Simulation summary

compound  symmetry  system  method  remark  result
ZrHf3C4  Cmmm, #65  -  optB88-vdW  -  density of states within about 0.2 eV of the Fermi energy 0.138 states/eV per atom
indium orthotantalate  C2/m, #12  on the lattice of InVO4  HSE06  -  calculated band gap 5.37 eV
KCdSbCl6  P312, #149  -  optPBE-vdW  -  V/N 30.8 Å^3/atom
ScLa2  C2/c, #15  -  MS2  -  calculated band gap 0.00 eV
PbSnSe2  Pmmn, #59  -  PET-OMat-S (machine-learned potential)  -  V/N 28.9 Å^3/atom
CoIr3Ge4  Pm  -  LDA  -  density of states within about 0.4 eV of the Fermi energy 0.622 states/eV per atom
Sn4GeSe5  R-3m, #166  -  r2SCAN  -  lowest zone-center optical phonon frequency (negative if imaginary) -76.14 1/cm
Ti3TaAl4  C2/m, #12  -  PBEsol  -  V/N 15.9 Å^3/atom
ScGaAl2N4  R3m, #160  +0.75% biaxial strain in the (0001) plane  LDA  -  E_strain 1.531 meV atom⁻¹; half-trace of the in-plane stress tensor (compression negative) 3.005 GPa
NbZr2TiN4  Pmm2, #25  -  SevenNet-l3i5 (machine-learned potential)  -  formation energy -1.51 eV per atom
Pb3SnTe4  C2/m, #12  -  GAM  doubtful  harmonic mean of the directional hole effective masses 0.162 m0
Zr2WS6  C2/m, #12  -  optB88-vdW  doubtful: it includes the strain energy of another functional's geometry  formation energy -1.35 eV per atom